Formula  Symmetry  Case  Method  Largest spin moment on one atom [μB]
trigonal In2CS  P3m1  Ti_In (4-fold site), +1% biaxial strain in the (0001) plane (indexed on the ordered cell), 1 in 18  DFT (r2SCAN)  0.539